First-principles data

bimolecular gas-phase insertion step SiHCl + Sn(CH3)4 → Sn(SiHClCH3)(CH3)3 | ωB97X-D3(BJ) | Hirshfeld partial charge on Sn in the reaction product 0.40 e | Hirshfeld partial charge on Si in the reaction product 0.23 e